Simulation summary

1. tetragonal Fe6GaGe (P4/mmm, no. 123): r2SCAN+SOC magnetization M 1.8 μB per atom
2. tetragonal Ti4CoGa3 (P4/mmm, no. 123): r²SCAN electronic density of states near the Fermi level (within about 0.2 eV) 0.784 states/eV per atom, Voigt–Reuss–Hill shear modulus 61.31 GPa, E_VRH 160.2 GPa, single-crystal elastic constant C11 227.7 GPa, single-crystal elastic constant C12 82.20 GPa, single-crystal elastic constant C13 104.0 GPa
3. orthorhombic CF3I (Cmce, no. 64), under 1.5 GPa: rVV10 (remark: without LO-TO splitting) top zone-centre optical mode 1093 cm⁻¹
4. cubic RbKMnF6 (F-43m, no. 216), FM configuration: GGA-PBEsol magnetization M 0.3 μB per atom
5. tetragonal Fe5GaPb2 (I4/mmm, no. 139): GGA-PBEsol single-crystal elastic constant C11 204.9 GPa, single-crystal elastic constant C12 76.55 GPa, single-crystal elastic constant C13 99.13 GPa, single-crystal elastic constant C33 138.3 GPa, single-crystal elastic constant C44 58.33 GPa, Poisson's ratio from the Hill-averaged bulk and shear moduli 0.334
6. tetragonal SrNiGa6 (P4/mmm, no. 123), fixed CaNiGa6 cell: GGA-PBEsol electronic density of states near the Fermi level (within about 0.2 eV) 0.263 states/eV per atom, Voigt–Reuss–Hill shear modulus 44.02 GPa, E_VRH 113.1 GPa, single-crystal elastic constant C11 153.7 GPa, single-crystal elastic constant C12 42.82 GPa, single-crystal elastic constant C13 62.73 GPa
7. Ge3Si6C (R3m): r²SCAN heat of formation 0.2 eV per atom
8. tetragonal CoPd4Ni2Cu (P4mm, no. 99): GGA-PBEsol electronic density of states near the Fermi level (within about 0.2 eV) 1.213 states/eV per atom, spin polarization near EF -67.75 %, Voigt–Reuss–Hill shear modulus 81.14 GPa, E_VRH 214.9 GPa, single-crystal elastic constant C11 323.1 GPa, single-crystal elastic constant C12 115.2 GPa